| compound | symmetry | theory | result |
|---|---|---|---|
| Y8SiBi3Te4 | R-3m | r2SCAN+rVV10 | Y–Si nearest-neighbor distance 2.90 angstrom; Y–Bi nearest-neighbor distance 3.07 angstrom; Y–Te nearest-neighbor distance 3.10 angstrom |
| Ir4 Nb5 Ru1 | P4/mmm, no. 123 | DFT (r2SCAN) | Nb–Ru nearest-neighbor distance 2.75 angstrom; Nb–Ir nearest-neighbor distance 2.80 angstrom |